At the Stillinger-Weber (force field) level, ordered Cd0.6Zn0.4S0.6Te0.2Se0.2 (space group P1) shows a volume per atom of 24.9 Å3/atom. According to revTPSS, MgSc3Ag4 intermetallic (space group Im-3m) (remark: doubtful: it includes the strain energy of another functional's geometry) has an energy of mixing ΔE_mix (reference states: ScAg and MgAg, both in space group Pm-3m) of 24.76 meV/atom. At the GGA-PBE level, the (001) surface of palladium nickel silicide (PdNiSi2) (space group P21/m) (11.7 Å slab) (remark: doubtful: it includes the strain energy of another functional's geometry) shows a surface energy σ of 1.70 J m-2. At the WC level, a neutral Si interstitial in GeCSi10 (space group P1) (48-atom cell) shows a theoretical largest E_g near the Fermi energy of 0.227 eV and a theoretical energy gap between occupied and unoccupied states of 0.227 eV. According to LDA+SOC, I on the Br site (I_Br) in zirconium bromide (ZrBr3) (space group P63/mcm) (dopant: I, 16.7%) (remark: doubtful) has a D(E) averaged from about 0.4 eV below to about 0.4 eV above E_F of 0.345 states/eV per atom. At the PW91 level, Ge on the N site (Ge_N) in Ga2Al2NP3 (space group C2) (1 of 4 replaced) (remark: doubtful) shows a total magnetization of the cell of 0.003 μ_B and a maximum spin magnetic moment on a single atom of 0.000 μ_B. According to r²SCAN+rVV10, Hf on the Sc site (Hf_Sc) in yttrium scandium tantalum oxide (YScTa2O8) (space group P2) (1 of 4 replaced) has a total magnetization of the cell of 1 μ_B and a maximum spin magnetic moment on a single atom of 0.077 μ_B. At the GGA-PBEsol level, O on the N site (O_N) (site 1 of 8) in ordered Ta0.375Nb0.625N (space group P3m1) (dopant: O, 4.17%) shows a D(E) averaged from about 0.4 eV below to about 0.4 eV above E_F of 0.092 states/eV per atom. At the GGA-PBE level, TiW4 (space group C2/m) (remark: doubtful: it includes the strain energy of another functional's geometry) shows a formation energy per atom of -0.05 eV atom⁻¹. According to DFT-LDA, an ultrathin sheet of BN (space group P-6m2) (N = 3 layers) has an electron affinity (EA) of 1.73 eV. Experiment gives BN (cubic, F-43m) an electron affinity of -0.3 eV. At the r²SCAN+rVV10 level, CaFeOS (space group P63mc) (remark: not the ground state) shows a D(E) averaged from about 0.4 eV below to about 0.4 eV above E_F of 0.469 states/eV per atom, a spin polarization near the Fermi level of -99.83 % and a maximum spin magnetic moment on a single atom of 3.091 μ_B. According to GGA-PBE, the (111) surface of manganese germanide (Mn3Ge) (space group Pm-3m) (6.2 Å slab) (remark: doubtful: it includes the strain energy of another functional's geometry) has a surface energy σ of 1.76 J m-2. At the GGA-PBEsol level, the (001) surface of scandium boride (ScB12) (space group Fm-3m) (7.4 Å slab) shows a surface energy σ of 4.05 J m-2. At the GGA-PBE level, the (010) surface of scandium tantalum oxide (ScTaO4) (space group C2/c) (10.8 Å slab) shows a theoretical E_gap of 3.66 eV. At the r2SCAN meta-GGA level, a neutral Si-on-Sn antisite in Si2GeSn (space group P-4m2) (32-atom cell, from the pure elements) shows a formation enthalpy of -0.29 eV. According to GGA-PBEsol, an AlGa2B3N6(010) slab (space group Cm) (12.9 Å slab) (remark: doubtful: the cells may differ in a second way, such as a distortion that only some of them made, so their differences needn't come from the stated change) has an electron affinity (EA) of 3.08 eV. According to r2SCAN meta-GGA, In2As3Sc3N8 (space group Pm) has a density of 4.798 g/cm^3, a nearest-neighbor distance averaged over all atoms of 1.974 Å, an a of 6.629 Å, a b-axis lattice constant of 3.224 Å, a c-axis length of 11.41 Å and a conventional unit-cell parameter β of 95.80 °. According to WC, a GeSb2Te4(10-11) slab (space group R-3m) (11.0 Å slab) (remark: doubtful) has a D(E) averaged from about 0.2 eV below to about 0.2 eV above E_F of 0.208 states/eV per atom. At the HSE06@PBE level, the (10-10) surface of magnesium zinc oxide (Mg2ZnO3) (space group P-3m1) (5.2 Å slab) shows a theoretical smallest valence-to-conduction band gap at the same k-point of 2.858 eV. At the RPBE level, the (001) surface of NbPt2 intermetallic (space group Immm) (12.7 Å slab) shows a D(E) averaged from about 0.2 eV below to about 0.2 eV above E_F of 0.882 states/eV per atom. At the PBE+rVV10L level, a (100)-oriented film of KMgBi intermetallic (~7 Å thick, indexed on the ordered crystal's axes, outermost K replaced by Tl) shows an electron affinity (EA) of 4.19 eV. At the Stillinger-Weber (force field) level, ordered CdS0.5Se0.375Te0.125 (space group Pm) shows a volume per atom of 26.9 Å3/atom. According to GGA-PBEsol, the (010) surface of TaNbP2 (space group Pc) (4.7 Å film) has a surface energy σ of 2.33 J m-2. According to DFT-LDA, Al on the Si site (Al_Si) in Si4Ge3C (space group P-43m) (dopant: Al, 25%) has a D(E) averaged from about 0.4 eV below to about 0.4 eV above E_F of 0.270 states/eV per atom.